RPBE at r²SCAN's lattice predicts that the (N_O–Hf_Al) defect complex in alpha-Al2O3 [R-3c] (charge 0, C1 symmetry, local vibrational mode: the only one) (remark: its lab check passed, but had no case like this; the structure may be metastable in r2SCAN; may lie within the host's longitudinal optical band) has a harmonic wavenumber of 915 cm-1.

rev-vdW-DF2//r²SCAN+rVV10 gives the reaction 1/2 Br2(g) → Br(surface) on initially bare NiSi(010) surface (Pnma, shortest axis b) at an adsorbed Br coverage of 14.2 nm⁻² (1.13 nm² supercell) (remark: not checked against measurements; a rebuilt layer, which a real surface needn't reach; the starting surface has a lower form) a mean reaction energy (from zero up to this coverage) of -1.27 eV and a mean reaction energy (from 10.6 per nm² up to this coverage) of -0.73 eV.

transition-state theory on rev-vdW-DF2//r²SCAN+rVV10 predicts that RuO4 adsorbed on a full inhibitor layer of butylphosphonic acid (bound by BuPO3H2 + OH* → PC4H10O3* + H2O; 3.4 per nm²) on amorphous SiO2 film surface with an areal OH density of 4.1/nm² (surface cell area 1.45 nm²) (remark: not checked against measurements; one patch of a glass that a learned potential made; the slab has a lower form; with estimated vibrations) has a Arrhenius activation energy of molecular desorption (250 °C) of 0.32 eV, a log10 of the rate constant of molecular desorption in s⁻¹ (150 °C) of 11.6, a log10 of the rate constant of molecular desorption in s⁻¹ (250 °C) of 12.3 and a log10 of the rate constant of molecular desorption in s⁻¹ (350 °C) of 12.8.

DD-r²SCAN predicts that interstitial O in wurtzite GaN [P63mc] (net spin 1 μB at charge +1 and 0 μB at charge 0) (remark: the same atoms are lower as another defect; from an extrapolated curve; such barriers missed their lab check, and real ones can be far lower) has a classical capture barrier from the configuration-coordinate curves (hole capture at charge 0) of 0.00 eV.

r²SCAN+rVV10 gives wurtzite GaN co-doped with Ca (8.33% of cation sites) and Zr (8.33% of cation sites) ((0001) film, -2% biaxial strain, one Ga40Ca4Zr4N48 SQS) a mean Born effective charge of Ga (perpendicular to c) of 2.64 e, a mean Born effective charge of Ga (along c) of 2.79 e, a mean Born effective charge of Ca (perpendicular to c) of 2.22 e, a mean Born effective charge of Ca (along c) of 2.38 e, a mean Born effective charge of Zr (perpendicular to c) of 3.92 e and a mean Born effective charge of Zr (along c) of 4.29 e.

DFT-r2SCAN gives Ni at the coincidence interface of Cu(111) with Ru(0001) (most stable site, one solute atom per 0.72 nm², matched at 13:12 surface cells, rotated by 16.1°, Ru strained by -2.7% and -2.7%) (remark: an idealized interface, with no sites tried inside the Ru) a shortest Ni-Cu distance from the solute of 2.46 Å, a shortest Ni-Ru distance from the solute of 2.61 Å, a Bader charge of the Ni solute of -0.06 e, a Hirshfeld magnetic moment of the Ni solute of 0.00 μB and a Voronoi volume of the Ni solute of 11.8 Å³.

PBEsol on rescaled r²SCAN geometries predicts that an additional O atom in a-Ta75Si25 (in one cell, at the most stable site, with nearby atoms Ta 2.07, Ta 2.11, Ta 2.12, Ta 2.14, Ta 2.15 Å away, without zero-point energy) (remark: not checked against measurements; a learned potential made the glass) has a solution energy at the most stable site (per atom, from triplet O2 gas) of -3.97 eV.

r²SCAN+rVV10 gives an N atom (in C6H18N3Ti; bonded to 2 C and Ti, and to Mo of the surface) of the adsorbed product of the step Ti(NMe2)4 → Ti(NMe2)3* + NMe2* on Mo(110) with half a monolayer of O adsorbed at three-fold hollows in a (2×1) pattern (surface coverage 0.89 nm⁻²) (remark: the product may have lower forms) a shortest bond length N-C of 1.47 Å, a longest bond length N-C of 1.48 Å, a bond length N-Ti of 2.08 Å, a bond length N-Mo (to the surface) of 2.35 Å and a height above the adsorbate-free surface's top heavy atom of 1.4 Å.

DLPNO-CCSD(T)/CBS//B3LYP-D4 plus ωB97M-V/SMD solvation predicts that the aqueous oxidation of the Si-H bond of SiH2(GeH3)-H (a cluster model of SiGe) by H2O2 (3 further explicit waters, etchant at 1 mol/L, multistep oxidation) (remark: this method missed its lab check) has a Gibbs energy barrier at 25 °C (largest rise from the reactants or any minimum reached first) of 140.9 kJ/mol and a log10 of the Eyring rate per bond in s⁻¹ (25 °C, 1 mol/L of etchant) of -11.9.

PBE0-D3(BJ) on r²SCAN+rVV10 geometries predicts that the reaction Si-H + H2O → Si-OH + H2 of one molecule with one Si-H bond in hydrogenated a-SiC containing 42 atom % H (Si40C44H60 supercell) (one typical 1.48 Å bond, first coordination shell of the target Si: 1 × H at 1.48 Å and 3 × C at 1.87, 1.89, 1.90 Å, leaving H 1-fold coordinated by Si) (remark: the same calculation in r2SCAN+rVV10 missed its lab check on reaction energies; the glass is a bond-switching model) has a reaction energy (from the free gas and the empty glass, with the by-product removed to the gas, negative if favourable) of -0.58 eV.

DFT-HSE06 predicts that a vanadium-on-gallium substitution in indium gallium zinc oxide InGaZnO4 [P2/m] (cation-ordered structure, lowest-energy configuration for each charge state) (remark: the supercell may bias an open shell's anisotropy; not checked against measurements) has a slope of the formation energy with tensile biaxial strain in the (001) plane (charge 0) of -16 meV/% and a slope of the formation energy with tensile strain under uniaxial stress along [100] (charge 0) of 1 meV/%.

r²SCAN+rVV10 gives a vacuum-separated Hf0.5Zr0.5O2 (111) slab containing 5 cation layers and constructed from the monoclinic structure (space group P21/c) (Hf/Zr alternating plane by plane, after adsorption of 1 H2O per side per 49 Å² cell) (remark: the same calculation in HSE06 missed its lab check; sensitive to the arrangement of H; the k-mesh can miss a band edge) an ionisation energy (from the bulk band edge, face with the higher vacuum level) of 7.10 eV and an ionisation energy (from the bulk band edge, face with the lower vacuum level) of 7.08 eV.

B2GP-PLYP-D3(BJ)//ωB97X-D3(BJ) gives the reaction TaHF3(g) + e⁻ → TaF3⁺(g) + H(g) + 2e⁻ (remark: not checked against measurements) a thermochemical threshold energy at 0 K of 10.71 eV.

rev-vdW-DF2 gives the reaction NH2* + O* → NH* + OH* on Si-terminated NbSi2(10-12) (remark: the barrier may be too low, as DFT didn't follow the whole path) a N-H distance in the transition state (breaking bond) of 1.42 Å, a H-O distance in the transition state (forming bond) of 1.14 Å, a magnitude of the transition state's imaginary frequency (rigid slab) of 528 cm-1, a net Bader charge on the adsorbate in the transition state of -2.08 e and a zero-point correction to the forward barrier of -0.13 eV.

r²SCAN+rVV10 + spin-orbit coupling gives Se on the Mo sublattice in 2D Janus MoSSe (2H, free-standing monolayer) (remark: such values missed their lab check) a transition level above valence band (-1/-2) of 2.22 eV, a transition level below conduction band (-1/-2) of -0.62 eV and a transition level relative to the vacuum level (-1/-2) of -3.59 eV.

rev-vdW-DF2 gives the surface step AlH(CH3)2F* + RuF4* → Al(CH3)2F* + RuHF4* on the aluminum-terminated (100) face of RuAl (remark: this method puts whole depositions too far uphill) a reaction energy (each species adsorbed separately) of 0.56 eV.